the SbGaS<sub>2</sub>Te(010) surface in No. 9 (film 9.3 angstroms in thickness) was studied in GGA-PBEsol, where its calculated E<sub>gap</sub> equals 0.8 eV.

Within HSE, Y<sub>2</sub>CdZnAs<sub>2</sub>O<sub>2</sub> in No. 115 is found to have a calculated E<sub>gap</sub> of 1.8 eV.

Within r2SCAN+D3(BJ)-ATM, Ti<sub>4</sub>Mo in No. 87 is found to have a calculated E<sub>gap</sub> of 0.0 eV.

Within HSE, Sc3AgAl3Ge2 in P-62m is found to have a calculated E<sub>gap</sub> of 0.0 eV.

Within HSE, the LaRuCoB<sub>2</sub>(100) surface in No. 119 (film 9.4 angstroms in thickness) is found to have a calculated E<sub>gap</sub> of 0.0 eV.

Within r2SCAN+SOC, the YIrGe(110) surface in No. 62 (film 5.4 angstroms in thickness) is found to have a calculated E<sub>gap</sub> of 0.0 eV.

Within HISS, the Ta<sub>3</sub>Te<sub>4</sub>(0001) surface in No. 176 (film 3.6 angstroms in thickness) is found to have a calculated E<sub>gap</sub> of 0.0 eV.

Within HSE, Sc<sub>4</sub>Li<sub>2</sub>Al<sub>3</sub>Ga in No. 38 is found to have a calculated E<sub>gap</sub> of 0.0 eV.